Simulation summary

Q: What does r²SCAN give for VTaFe4 in F-43m?
A: The heat of formation is 0.0 eV/atom.

Task: estimate the HSE06 result for Nb2RuAl3 in P6_3/mmc.
Answer: heat of formation -0.6 eV/atom

Experimentally, Cs2SiF6 (Fm-3m) has a formation enthalpy of -2801 kJ/mol (298 K).
Q: What does PBEsol give for cesium silicofluoride in Fm-3m?
A: The heat of formation is -3.2 eV/atom.

Q: What does WC give for 1:2 ordered perovskite barium magnesium tantalum oxide (remark: doubtful: it includes the strain energy of another functional's geometry)?
A: The heat of formation is -3.2 eV/atom.

Measurements on LiH2OCl (phase not stated) find a formation enthalpy of -1.4771 eV/atom (298 K).
Q: What does MACE-MPA-0+D3(BJ) (machine-learned potential) give for LiH2OCl in Pmma?
A: The heat of formation is -1.6 eV/atom.

Task: estimate the r²SCAN result for ordered Zn0.5Hg0.5Se0.25Te0.75 in Cm.
Answer: heat of formation -0.4 eV/atom

Q: What does PBEsol give for AuCo2InSn4 in P-3m1?
A: The heat of formation is -0.1 eV/atom.

Task: estimate the TM result for Pt2Cu4Al in C2/m (remark: doubtful: it includes the strain energy of another functional's geometry).
Answer: heat of formation -0.3 eV/atom